With r2SCAN+rVV10, we obtain for the etch step (*N)2(*NH)SiF + HF(g) + HF(g) → (*N)(*NH)SiF2 + *NH + HF(g) (HF breaking the Si-N back bond (to *N), with a second HF as the proton's relay) on amorphous Si<sub>3</sub>N<sub>4</sub> surface terminated with 4.3 NH<sub>2</sub> and 4.3 NH per nm² (cleavage of the 1.78 Å bond of the Si initially coordinated by F at 1.61 Å and N at 1.70, 1.78 and 1.82 Å, cell area 1.16 nm²) (remark: its edge-sharing tetrahedra may be unusually reactive; one patch of a glass that a learned potential made; one site of one small amorphous model; the surface is metastable, as it has a lower form) a length of the new Si-F bond in the product of 1.66 Å and a length of the new N-H bond in the product of 1.02 Å.